- AgAuZnSiS4 [I-4], +1% biaxial strain in the (001) plane: HSE06 theoretical band gap 1.92 eV